DFT results

Task: estimate the HSE06 on r2SCAN+rVV10 geometries result for a freestanding (001)-oriented nonpolar Pbcn Hf$_{0.5}$Zr$_{0.5}$O$_{2}$ thin film with a thickness of 6 cation layers (orientation given in the axes of a 5.0 × 5.7 × 5.2 Å cell, Hf planes alternating with Zr planes, 2 H$_{2}$O per surface, in-plane cell area 28 Å²) (remark: not checked against measurements).
Answer: excess energy over the bulk monoclinic (P21/c) polymorph and free H$_{2}$O molecules at 0 K 42.8 meV per cation and E(parent bulk) − E(monoclinic P21/c bulk) 84.5 meV per cation

Task: estimate the PBEsol on r2SCAN+rVV10 geometries result for a free-standing (110) film of 8 cation layers cut from polar orthorhombic (Pca21) HfO2 (polar axis c, with 4 H2O taken up on each face per 36 Å² cell) (remark: not checked against measurements).
Answer: excess energy over the bulk monoclinic (P21/c) polymorph and free H$_{2}$O molecules at 0 K -150.0 meV per cation and E(parent bulk) − E(monoclinic P21/c bulk) 60.0 meV per cation